crystal  symmetry  system  functional  remark  result
RhAuPb4  I422  -  DFT-LDA  -  density of states within about 0.2 eV of the Fermi level 0.515 states/eV per atom
Sc2GaAlO6  Cm  Mg atom occupying a Sc lattice site (4-fold site), 25% Mg doping  GGA-PBE  -  net spin moment of the cell 1 μB; largest spin moment on one atom 0.591 μB
ZrSn2S6  C2/m  sheet, 1 layer  r2SCAN+D3(BJ)  -  ionization energy 7.0 eV
CdMnTi2O6  Pc  -  DFT-LDA  not the ground state  largest spin moment on one atom 4.650 μB
L12 Ni3Fe  Pm-3m  (111) surface, 8.2 Å film  GGA-PBE  -  density of states within about 0.2 eV of the Fermi level 0.843 states/eV per atom; spin polarisation near the Fermi level -69.33 %; largest spin moment on one atom 2.970 μB
ordered Zr0.25Ti0.75Si2  Amm2  neutral Ti monovacancy (site 2 of 2), simulation box of 36 atoms  r2SCAN+SOC  -  density of states within about 0.4 eV of the Fermi level 0.244 states/eV per atom
ordered In0.5Ga0.5N  R3m  (11-20) facet, 6.8 Å thick film  HSE06@PBE  -  electron affinity 4.5 eV
W3GeSi5  Fmm2  (100) facet, 4.6 Å thick film  GGA-PBE  -  work function 4.6 eV
InAl2P2As  P3m1  (11-20) facet, 8.0 Å thick film  GGA-PBEsol  -  electron affinity 4.2 eV
CaPb3I8  P-3m1  two-dimensional crystal, 1-layer slab  GGA-PBE  -  electron affinity 3.6 eV
ZnSnO3 (zinc tin trioxide)  C2/m  -  GGA-PBE  -  electron effective mass 0.16 electron masses
Sr4NbSnTi2O12  I4/mmm  -  RPBE  -  calculated band gap 0.0 eV